Calculated properties

A C atom (bonded to H, 2 C and Hf; one of 5 alike) of intact adsorbed HfCp(NMe2)3 on amorphous SiO$_2$ surface with F at an areal density of 4.1 atoms/nm² (0.69 nm⁻² coverage) was studied in r²SCAN ΔSCF on r²SCAN+rVV10 geometries (remark: not checked against measurements; one small patch, and a learned potential made the glass; the surface is metastable, as it has a lower form), where its C 1s binding energy shift relative to C bonded to H, 2 C and Hf in gas-phase HfCp(NMe2)3 equals 0.50 eV, its initial-state part of the C 1s shift (relative to C bonded to H, 2 C and Hf in gaseous HfCp(NMe2)3) equals 1.10 eV and its final-state effect on the C 1s binding-energy shift with respect to C bonded to H, 2 C and Hf in gaseous cyclopentadienyltris(dimethylamido)hafnium equals -0.60 eV.
Within optB88-vdW//rev-vdW-DF2, CHCHCHCHCHCCHCH on Al/Cu-terminated η2-CuAl(001) (axis setting b < c < a) (remark: the same calculation in rev-vdW-DF2 missed its lab check) is found to have an E$_{form}$ using CH$_4$ gas and H$_2$ gas as references of 8.74 eV.
Within r²SCAN, As replacing Ga (AsGa) in GaP (μ$_{tot}$(q = 0) = 0 μB, μ$_{tot}$(q = -1) = 1 μB) is found to have a generalised configuration coordinate offset ΔQ between the 0 and -1 charge states of 4.85 amu^½ Å and a maximum ionic displacement between the 0 and -1 charge states of 0.51 Å.
Within HSE06 on r²SCAN geometries, a Zn atom (bonded to 4 O; 3.15 Å from the defect) at an O vacancy (charge 0; the missing O was bonded to 1 In and 3 Zn; nearest metals Zn at 1.5 Å, Zn at 2.0 Å, Zn at 2.4 Å, In at 2.5 Å and Zn at 3.1 Å) in amorphous ternary oxide containing indium and zinc in a mole ratio of 1 to 5 (remark: such values missed their lab check; a learned potential made the glass) is found to have a C_Q(⁶⁷Zn) of 33.2 MHz.
Within r²SCAN, Ni in an interstitial position ($\mathrm{Ni_{i}}$) in GaAs (ground-state structure at each charge state q) is found to have an Ω$_{rel}$ at q = 0 of 7.4 Å³, a formation energy sensitivity to equibiaxial tensile strain in the (001) plane for the defect with charge 0, ∂E$_{form}$/∂ε of -38 meV/%, a strain sensitivity of the defect formation energy under [110] uniaxial tensile stress, signed minimum over orientations (q = 0) of -29 meV/% and a highest slope of formation energy vs. tensile strain among defect orientations, uniaxial stress along [110], charge 0 of -9 meV/%.
The reaction O-H* + O-SiCl3* → (O)2SiCl2* + HCl (later ligand exchange; following O-H* + SiCl4 → O-SiCl3* + HCl; the grafted Si is bonded to two O of the surface) on hydroxylated m-HfO$_2$(-111) (2.3 terminal OH nm⁻², 2.3 bridging OH nm⁻²) (calculated in a cell of 1.31 square nanometers) was studied in r²SCAN+rVV10 (remark: other bonds change too), where its energy of the slab's highest occupied state with respect to vacuum after reaction and desorption of any gaseous byproduct equals -6.91 eV, its vacuum-referenced LUMO level of the slab after the step and desorption of any gaseous product equals -2.15 eV and its outward dipole moment change Δμ per cell after the reaction step, relative to the surface before it, excluding any gas-phase product equals 0.57 e Å.
Within r²SCAN with HSE06 band edges, Au replacing Al (AuAl) in Ga$_7$AlAs$_8$ (space group F-43m) (ordered alloy, under the most favorable growth conditions for the defect, Δμ_Au = 0 eV and Δμ_Al = -1.17 eV relative to the elemental phases) (remark: not checked against measurements) is found to have a formation energy at the VBM for charge state -1 of 2.05 eV, a formation energy at the VBM for charge state -2 of 3.00 eV and a ΔH$_f$ (E$_F$ = E$_{VBM}$ + E$_g$/2) of 1.31 eV.
Within HSE06+D3(BJ)//r²SCAN+rVV10, a 6-atom Zn cluster on bare InP(110) (lowest form found, unreacted with the surface) (remark: the same calculation in r2SCAN+rVV10 missed its lab check; the flat form isn't level) is found to have a per-atom atomisation energy of the adsorbed cluster into gas-phase atoms, leaving the clean slab of 1.08 eV and a fragmentation energy, N → 4 + 2 atoms, both fragments adsorbed of 0.48 eV.
The ligand transfer F* + GeCl4 → Cl* + GeFCl3, which hands Cl to a top Al atom (originally bonded to 5 F) on (01-12) surface of α-AlF$_3$ at its pentacoordinate site (simulation cell with a 1.92 nm² cross-section parallel to the surface) was studied in HSE06-D3(BJ)//r²SCAN+rVV10 (remark: not checked against measurements), where its energy of the deepest well located, relative to the separated reactants equals -0.95 eV.
Within r²SCAN+rVV10, the reaction Si-O + HBr → Si-Br + H-O of one molecule with one Si-O bond in Si$_{36}$O$_{75}$H$_6$ model of amorphous SiO$_2$ with a 1:6 OH-to-Si ratio (for one representative 1.61 Å Si–O bond, attacked Si coordinated by 4 O, leaving O by 2 Si, Si–O–Si angle 170°) (remark: this method missed its lab check on reaction energies; the glass is a bond-switching model; the attacked bond doesn't fully break) is found to have a ΔE$_{rxn}$ (vs. free molecule + empty glass, negative = favourable) of 1.27 eV.
diamond:Sn (Fd-3m host, 3.12% Sn occupancy of the C sites, 5.5×10²¹ dopants per cm³) (periodically doped with neutral impurities, r2SCAN cell parameters from before doping, excluding SOC) was studied in r²SCAN (remark: not checked against measurements), where its number of free charge carriers in the host bands per impurity atom equals 0.00.
Sr on Zr's site next to Ta on Zr's site in monoclinic ZrO2 (space group P21/c) (charge 0, spin 1/2, about C1 symmetry, nucleus: Zr with 7 O at 2.04 to 2.24 Å, 3.13 Å from the atom with the most spin) was studied in PBEsol on HSE06 geometries (remark: this charge is never the stable one), where its quadrupolar coupling constant of ⁹¹Zr equals -23.3 MHz and its Voronoi atomic spin population ρ equals -0.003 electrons.
A surface Ru atom (bonded to 9 Ru, and to 2 C of the adsorbate; 0.1 Å above the adsorbate-free surface's top heavy atom) beside intact adsorbed Ru(acac)3 on pristine Ru(0001) (0.63 nm⁻² coverage) was studied in r²SCAN+rVV10 (remark: partly dissociated, with a bond stretched by over 18%), where its smallest bonded Ru–Ru distance equals 2.59 Å, its longest Ru–Ru bond length equals 2.86 Å, its distance from Ru to the nearest C atom of the adsorbate equals 2.18 Å and its maximum Ru–C bond distance to the adsorbate equals 2.24 Å.
Sn replacing B (SnB) in cubic BAs (ground-state structure at each charge state q) was studied in DD-r²SCAN (remark: not checked against measurements), where its (+/0) level relative to the valence band maximum equals 1.84 eV, its ∂(ε(+1/0) − E$_{VBM}$)/∂P equals -6 meV/GPa and its pressure derivative of the (+1/0) level depth below the conduction-band minimum equals -1 meV/GPa.
Within LDA, GaN with dual cation substitution by Be (25%) and Zr (25%) in the layered-hexagonal (h-BN-type) phase, layers held planar (zero external stress, random alloy modelled by one Ga$_{24}$Be$_{12}$Zr$_{12}$N$_{48}$ SQS) (remark: not checked against measurements) is found to have a ΔE relative to wurtzite of 212.3 meV per formula unit.
The Ca-Cl pair (CaAl–ClO) in alpha-Al$_2$O$_3$ (space group R-3c) (charge +2, spin 1, about C1 symmetry, nucleus: Al with 6 O at 1.80 to 2.11 Å, 5.9 Å from the atom with the most spin) was studied in HSE06 (remark: the isotropic part lacks core polarization), where its a$_{iso}$(²⁷Al) equals -13.2 MHz and its axial part b of the aluminum-27 hyperfine interaction (A∥ = A$_{iso}$ + 2b) equals 0.35 MHz.
Sn substituting for Cu at the Σ5 (310)[001] symmetric tilt grain boundary in θ-CuAl2 (1.1 solute atoms per nm²) was studied in PBEsol + Landauer transport (remark: the same calculation in r2SCAN missed its lab check on pure metals' clean boundaries; may include another fault beside the boundary; may not be converged), where its additional specific resistance due to the solute equals 0.081 fΩ m², its RA equals 0.528 fΩ m², its R̄ equals 33.6 % and its Landauer conductance per unit area equals 0.6354 ×10¹⁵ S/m².
The Ca-F pair (CaLa–FO) in rhombohedral LaAlO$_3$ (space group R-3c) (ground-state structure at each charge state q) was studied in DD-r²SCAN (remark: rough, as the host's stress is far from linear; the supercell may bias an open shell's anisotropy; depends on the cell's size; not checked against measurements), where its lowest eigenvalue of the elastic dipole tensor in charge state +1, with the Fermi level at the VBM (positive for lattice expansion) equals -10.9 eV, its median eigenvalue of P$_{ij}$ for q = +1 and E$_F$ = E$_v$ (positive = lattice expansion) equals -2.7 eV and its P$_{max}$(q = +1, E$_F$ = E$_{VBM}$), largest eigenvalue of the elastic dipole tensor (positive = expansion) equals 10.0 eV.
Within r²SCAN, the Al-Pt pair (AlSi–PtSi) in Si (μ$_{tot}$(q = 0) = 1 μB, μ$_{tot}$(q = -1) = 0 μB) (remark: the spin is unsure) is found to have a generalised configuration coordinate offset ΔQ between the 0 and -1 charge states of 2.39 amu^½ Å and a maximum ionic displacement between the 0 and -1 charge states of 0.13 Å.
substitutional N on the O site in amorphous Ga-Zn-O (Ga:Zn = 1:2) (per-site values, averaged) was studied in DD-PBE0 (remark: a learned potential made the glass; not checked against measurements, and a related check on crystals missed), where its energy of the oxygen vacancy filling reaction with half a molecule of N$_2$ (defect charge 0 unfilled and -1 filled, Fermi level at the conduction band minimum, negative if favoured) equals -0.61 eV and its energy of the oxygen vacancy filling reaction with half a molecule of N$_2$ (defect charge +2 unfilled and -1 filled, Fermi level at the conduction band minimum, negative if favoured) equals -2.57 eV.
A Si atom (bonded to 3 O at 1.62 to 1.65 Å and 1 Si at 2.43 Å; 1.4 Å from the defect's centre; 4.4 Å into the amorphous SiO2 from the interface) at an O vacancy (charge 0; 3.4 Å into the amorphous SiO2 from the interface) in a stack of SiO2 on Si(110) was studied in HSE06 ΔSCF (remark: atoms' shifts narrowly missed their lab check; one small model of the interface; the frozen core made Si's shifts 12% too large in test molecules; includes this model's interface dipole), where its Si 2p BE shift (zero at the mean line inside defect-free Si) equals 3.22 eV.
An O atom (neighbours Ga at 1.90 Å (which has 5 O), In at 2.01 Å (4 O), In at 2.03 Å (5 O); 2.67 Å from the defect) at an O vacancy (charge 0; the missing O was bonded to 4 In; nearest metals In at 1.9 Å, In at 2.3 Å, In at 2.6 Å, In at 2.6 Å and In at 2.8 Å) in amorphous InGaZnO_x (In/Ga/Zn molar ratio 3/1/1) (1 eV line broadening, absolute energy scale set by the measured peak of ZnO) was studied in LAK with a full core hole on r²SCAN geometries (remark: such values missed their lab check; a learned potential made the glass; it may ionize in a larger cell), where its O K-edge XANES peak energy (peak 5 of 5) equals 545.8 eV.
S on As's site in zinc-blende AlAs (space group F-43m) (charge +1) was studied in r²SCAN, where its q$_{Bader}$(Al) averaged over 4 atoms 2.5 Å from the defect center equals 2.02 e and its q$_{Bader}$(As) averaged over 11 atoms 4.0 Å from the defect center equals -1.99 e.
Within G0W0@ωB97X-D3(BJ)//ωB97X-D3(BJ), gaseous ZnEtBr (name: bromo(ethyl)zinc) (remark: not checked against measurements) is found to have a binding energy of the occupied level numbered 8 from the HOMO, degenerate sets counted once of 17.5 eV, a binding energy of the occupied level numbered 9 from the HOMO, degenerate sets counted once of 17.6 eV, a binding energy of the occupied level numbered 10 from the HOMO, degenerate sets counted once of 20.5 eV, a binding energy of the occupied level numbered 11 from the HOMO, degenerate sets counted once of 23.6 eV and a binding energy of the occupied level numbered 12 from the HOMO, degenerate sets counted once of 24.1 eV.